Calculations on a Fe atom (bonded to 10 C) of gaseous bis(cyclopentadienyl)iron (FeCp2) (single molecule in vacuum) with PBEsol ΔSCF on r2SCAN+rVV10 geometries (remark: less sure for a transition metal in a compound) yield a Fe 2p3/2 XPS peak shift in binding energy, referenced to Fe with 5 bonded C neighbours in Fe(CO)5 vapour of -2.81 eV.